compound; space group; system; theory; on-site force constant of P along the softest direction [eV/Å²]; P self-force constant in the principal direction of intermediate stiffness [eV/Å²]; on-site IFC of P (stiffest axis) [eV/Å²]
α-aluminum oxide; R3̄c, rhombohedral; phosphorus replacing oxygen, charge-neutral, 1 unpaired spin; HSE06; 9.3; 28.0; 39.5